First-principles data

Ga2O3 in the amorphous phase, H atom (neighbours Ga at 1.54 Å (which has 3 O); nearest O at 2.48 and 2.61 Å) at interstitial H (charge -1; as H on metal; nearest metals Ga at 1.5 Å, Ga at 2.5 Å, Ga at 2.8 Å, Ga at 3.0 Å and Ga at 3.2 Å) by LAK on r2SCAN geometries (remark: such values missed their lab check, which had only other elements; a learned potential made the glass; usually not the lowest form at this charge; includes a lasting rearrangement of the glass) -> electric quadrupole coupling constant C_Q of the ²H nucleus 0.086 MHz, asymmetry parameter of the nuclear quadrupole interaction 0.10
amorphous In-Ga-O with In:Ga = 2:1, H atom (of a hydroxyl; nearest O at 0.974 and 2.08 Å; its O has In at 2.17 Å (which has 6 O), In at 2.20 Å (6 O), In at 2.27 Å (6 O)) at an O vacancy holding two H (charge +2; as one H on metal and a hydroxyl; the missing O was bonded to 1 In and 2 Ga; nearest metals Ga at 2.0 Å, Ga at 2.1 Å, In at 2.4 Å, In at 3.0 Å and Ga at 3.7 Å) by LAK on r2SCAN geometries (remark: such values missed their lab check, which had only other elements; a learned potential made the glass) -> electric quadrupole coupling constant C_Q of the ²H nucleus 0.271 MHz, asymmetry parameter of the nuclear quadrupole interaction 0.01
amorphous Ga-Zn-O with Ga:Zn = 2:1, H atom (neighbours Ga at 1.72 Å (which has 4 O), Zn at 1.73 Å (3 O); nearest O at 2.58 and 2.60 Å; H at 2.18 Å) at an O vacancy holding two H (charge 0; as two H on metals; the missing O was bonded to 2 Ga and 1 Zn; nearest metals Ga at 1.7 Å, Zn at 1.8 Å, Ga at 2.1 Å, Ga at 3.0 Å and Ga at 3.3 Å) by LAK on r2SCAN geometries (remark: such values missed their lab check, which had only other elements; a learned potential made the glass) -> electric quadrupole coupling constant C_Q of the ²H nucleus 0.055 MHz, asymmetry parameter of the nuclear quadrupole interaction 0.36
amorphous Ga-Zn-O with Ga:Zn = 1:2, H atom (of a hydroxyl; nearest O at 0.969 and 2.31 Å; its O has Zn at 2.08 Å (which has 4 O), Zn at 2.21 Å (3 O), Zn at 2.24 Å (5 O)) at interstitial H (charge -1; as a hydroxyl; nearest metals Zn at 2.3 Å, Zn at 2.4 Å, Zn at 2.6 Å, Zn at 2.7 Å and Ga at 3.0 Å) by DFT (r2SCAN) (remark: such values missed their lab check, which had only other elements; a learned potential made the glass; metals trap two of the electrons, and in HSE06 such forms are almost never as stable as charge +1; includes a lasting rearrangement of the glass) -> electric quadrupole coupling constant C_Q of the ²H nucleus 0.297 MHz, asymmetry parameter of the nuclear quadrupole interaction 0.04